Formula & Symmetry & System & Theory & BEEF-vdW energy relative to the lower-energy structure reported in its trial [meV per atom] \\
\hline
BaIr2P2 & I4/mmm & compare: structure & BEEF-vdW against the same structure & 15 \\